crystal & case & method & remark & average reaction energy from zero to this coverage [eV] \\
\hline
I-adsorbed Cu(110) (θ = 11.2 I/nm², initially adsorbate-free surface) & reaction HI(g) → I(surface) + 1/2 H2(g), cell area 0.72 nm² & rev-vdW-DF2//r2SCAN+rVV10 & r2SCAN+rVV10 missed its lab check; a rebuilt layer, which a real surface needn't reach & -1.18 \\